Simulation summary

rev-vdW-DF2 run on Pt2Al3 in P-3m1, Pt-site Si (SiPt), 1 of 18 replaced finished: electronic density of states near the Fermi level (within about 0.4 eV) = 0.180 states/eV per atom
TASK run on Hf4Ir3Cu in Pmm2, Cu-site Zn (ZnCu), 1 of 4 replaced finished: electronic density of states near the Fermi level (within about 0.4 eV) = 0.528 states/eV per atom
N12 run on Ba3LaFe2O9 in P-3m1, neutral O vacancy (5-fold site), 30-atom cell finished: electronic density of states near the Fermi level (within about 0.4 eV) = 0.347 states/eV per atom, spin polarization near the Fermi level = -86.90 %, total spin moment per cell = 10 μB, maximum local spin moment = 2.613 μB
LDA run on TiCoSi in P-62m, Co-site Cd (CdCo), 1 of 9 replaced finished: electronic density of states near the Fermi level (within about 0.4 eV) = 0.743 states/eV per atom
r2SCAN+SOC run on molybdenum monophosphide in P3m1 finished: electronic density of states near the Fermi level (within about 0.4 eV) = 0.393 states/eV per atom
HSE03 run on Hf9InGa26 in I-4m2 finished: electronic density of states near the Fermi level (within about 0.4 eV) = 0.232 states/eV per atom
vdW-DF-cx run on Mg12RhIn3 in P4/mmm, neutral H interstitial, 32-atom cell finished: electronic density of states near the Fermi level (within about 0.4 eV) = 0.414 states/eV per atom
MS0 run on ZrPtPdIn in F-43m, neutral Zr-on-Pt antisite, 32-atom cell finished: electronic density of states near the Fermi level (within about 0.4 eV) = 0.590 states/eV per atom